Computed values

1. CuZn<sub>2</sub>Al in R3m, ISPIN = 1: DFT-r2SCAN volume 15.1 Å³/atom
2. NaNdS<sub>2</sub> in R-3m: DFT-HSE06 (remark: 4f levels left out) calculated band gap 3.06 eV
3. (100) Pb<sub>2</sub>HfS<sub>4</sub> surface in Pbam: r2SCAN+rVV10 (remark: perhaps lowered by a distortion) surface energy 0.43 J/m2
4. BiCu<sub>2</sub>SbS<sub>4</sub> in Pmn2<sub>1</sub>: r2SCAN+rVV10 density 5.79 g/cm³, energy above competing phases 20 meV/atom, cohesive energy 3.59 eV/atom